We ran PBEsol on HSE06 geometries on a pair made of Ge replacing Si and a H interstitial in β-Si3N4 (P63/m) (charge 0, spin 1/2, about Cs symmetry, nucleus: Ge with 3 N at 1.85 to 1.88 Å, part of the defect and with the most spin) (remark: this charge is never the stable one) and found that its e²qQ/h of ⁷³Ge is 13.9 MHz and its spin-up minus spin-down electron count in the atom's Voronoi cell is 0.469 electrons.
We ran r2SCAN meta-GGA on substitutional Te in diamond cubic Si (Fd-3m) (net spin 1 μB at charge +1 and 0 μB at charge 0) and found that its ΔQ (+1/0) is 0.28 amu^½ Å and its largest single-atom relaxation between charge states +1 and 0 is 0.02 Å.
When the reaction Ti(N(CH3)2)2(Cp)* → Ti(N(CH3)2)(Cp)* + N(CH3)2* on Si-terminated C54-TiSi2(111) is calculated with r²SCAN+rVV10//rev-vdW-DF2 (remark: this method puts whole depositions too far uphill), the reaction energy at infinite separation of the adsorbed species is -0.66 eV.
We ran r2SCAN meta-GGA on heavily B-doped 4H-SiC (P6_3mc) with 2.08% substitution on the C sublattice (1.0×10²¹ cm⁻³) (periodic array of neutral dopants, site beside 4 Si (quasi-cubic), at the undoped r2SCAN lattice, site symmetry 3m) (remark: not checked against measurements; another form is close in energy, and other methods may prefer it) and found that its average bond length around B is 1.926 Å, its shortest bond length around B is 1.925 Å, its length of the longest bond between boron and its nearest neighbours is 1.926 Å, its displacement of the B atom from its ideal lattice site is 0.00 Å, its mean undoped-host bond length at the substitution site is 1.887 Å and its average linear lattice expansion if the cell were free to relax is 0.164 %.